Computed values

WRe4Ta2 [C2/m] by HISS+SOC (remark: doubtful: it includes the strain energy of another functional's geometry) → formation energy referenced to the C2/m phases of Ta2W5 and Ta2Re5 -59.52 meV atom⁻¹